Simulation summary

compound	case	method	remark	result
clean (0001) surface of ruthenium	reaction HfCl4 → HfCl4* (between the inhibitors) at a full inhibitor layer of ethanol (bound by EtOH → C2H5O* + ½ H2; 5.7 per nm²), 1.57 nm² supercell	optB88-vdW//r²SCAN+rVV10	not checked against measurements; the inhibitors move aside, over an unknown barrier; the top may be a constrained point on the way into the layer	energy of the transition state with respect to the separated reactants -0.22 eV; activation barrier from the adsorbed state 0.10 eV
amorphous HfO₂ surface with an OH density of 6.7 nm⁻²	reaction O-H* + HfCp(NMe2)3 → O-Hf(C5H5)(NMe2)2* + HNMe2 (HfCp(NMe2)3 = (cyclopentadienyl)tris(dimethylamido)hafnium) at a full inhibitor layer of methanesulfonic acid (bound by MeSO3H + OH* → CH3SO3* + H2O; 4.2 per nm²), less one molecule per cell,, 1.19 nm² supercell	r²SCAN+rVV10	not checked against measurements; a spectator ligand has slipped on or left its metal; an unconfirmed saddle; one patch of a glass that a learned potential made; the reference layer relaxed to a lower form	energy of the transition state with respect to the separated reactants 0.63 eV; activation barrier from the adsorbed state 1.56 eV; change in transition-state energy on inhibition, inhibited minus uninhibited, most favourable site on each surface 2.36 eV
amorphous SiO2 with 4.1 OH per nm²	reaction O-[C5H13O2Si]* + Ru(EtCp)(dmpd) → O-Ru(EtCp)* + [C5H13O2Si]dmpd (Ru(EtCp)(dmpd) = (2,4-dimethylpentadienyl)(ethylcyclopentadienyl)ruthenium) at a full inhibitor layer of trimethoxy(propyl)silane (bound by Si(nPr)(OMe)3 + H* → SiC5H13O2* + CH4O; 2.8 per nm²), 1.45 nm² cell	optB88-vdW//r²SCAN+rVV10	not checked against measurements; a structure isn't fully relaxed; from a constrained structure, not a true saddle; one patch of a glass that a learned potential made; the slab has a lower form	energy of the transition state with respect to the separated reactants 4.59 eV; activation barrier from the adsorbed state 5.47 eV
amorphous Si3N4 with 4.3 NH2 and 4.3 NH per nm², carrying the product of N-H* + Mo(NtBu)2(NMe2)2 → N-Mo(NtBu)2(NMe2)* + HNMe2	reaction Mo(NtBu)2(NMe2)* + H2 → MoH(NtBu)2* + HNMe2, 2.33 nm² supercell	rev-vdW-DF2//r²SCAN+rVV10	not checked against measurements; its edge-sharing tetrahedra may be unusually reactive; one patch of a glass that a learned potential made; the reference surface relaxed to a lower form; the slab has a lower form	energy of the transition state with respect to the separated reactants 1.32 eV; energy of the adsorbed products relative to the separated reactants 0.33 eV; E(separated products) − E(separated reactants) 0.77 eV; product desorption energy 0.44 eV
amorphous Al₂O₃ surface with an OH density of 7.2 nm⁻²	reaction [C5H7O2]* + AlMe2(OiPr) → Me* + [C5H7O2]AlMe(OiPr)* (AlMe2(OiPr) = isopropoxodimethylaluminium) at a full inhibitor layer of acetylacetone (enol) (bound by Hacac + OH* → C5H7O2* + H2O; 3.6 per nm²), less one molecule per cell,, 1.11 nm² supercell	ωB97M-V//r²SCAN+rVV10	not checked against measurements; a higher saddle may lie on the way; one patch of a glass that a learned potential made; the slab has a lower form	energy of the transition state with respect to the separated reactants -0.26 eV; activation barrier from the adsorbed state 1.32 eV
clean (110) surface of tungsten	reaction HfI4 → HfI3* + I* at a full inhibitor layer of bis(dimethylamino)dimethylsilane (bound by SiMe2(NMe2)2 → SiC4H12N* + C2H6N*; 1.3 per nm²), 1.48 nm² supercell	optB88-vdW//r²SCAN+rVV10	not checked against measurements; the inhibitors move aside, over an unknown barrier; the top may be a constrained point on the way into the layer	energy of the transition state with respect to the separated reactants 0.80 eV; change in transition-state energy on inhibition, inhibited minus uninhibited, most favourable site on each surface 5.27 eV